Ag2GeSbS4 [Pmn21], (110) surface plane, 10.3 Å thick layer by r2SCAN meta-GGA -> E_surf -0.03 J/m^2
Sn5Se5S [C2/m], (100) surface plane, 12.2 Å thick layer by r2SCAN-L -> D(E) averaged from about 0.2 eV below to about 0.2 eV above E_F 0.548 states/eV per atom
TiVC [R3m], (11-20) surface plane, 6.0 Å thick layer by DFT (PBEsol) -> D(E) averaged from about 0.2 eV below to about 0.2 eV above E_F 0.833 states/eV per atom
Sc3O [R-3c] by HISS -> D(E) averaged from about 0.4 eV below to about 0.4 eV above E_F 0.715 states/eV per atom
Pt3NiCuAl3 [R3], neutral Pt antisite on the Al site, periodic cell with 32 atoms by r2SCAN meta-GGA -> D(E) averaged from about 0.4 eV below to about 0.4 eV above E_F 0.388 states/eV per atom
aluminum, slab cut parallel to the (0001) plane, roughly 14 Å in thickness, outermost Al sites occupied by Ti by DFT-LDA -> magnetization M 0.24 μB/atom
NbPd3Zn2 [P4/mmm], Ti substitutional on Nb, site fraction 1/4 by r2SCAN+SOC (remark: doubtful: it includes the strain energy of another functional's geometry) -> energy of substitution -0.39 eV
ScMo5 [C2/m], (100) surface, 19.1 Å film by OFR2 (remark: doubtful: it includes the strain energy of another functional's geometry) -> E_surf 3.16 J/m^2
SrH2S2 [P-3m1], neutral H-site vacancy, 45-atom supercell, referenced to the pure elements by r2SCAN+D3(BJ) -> energy of formation 1.71 eV
Pd13Sn2 [P-1], neutral Pd vacancy (site 3 of 7), 30-atom cell by r2SCAN meta-GGA -> average outward movement of the atoms coordinating the defect site -0.044 Å, maximum host-atom displacement 0.078 Å
In8Sn3 [C2/m], (100) surface plane, 5.1 Å thick layer by GAM -> D(E) averaged from about 0.2 eV below to about 0.2 eV above E_F 0.624 states/eV per atom
InGa5P3Sb3 [P1], neutral Sb-site vacancy (site 3 of 3), periodic cell with 24 atoms by TM -> calculated energy gap between occupied and unoccupied states 0.000 eV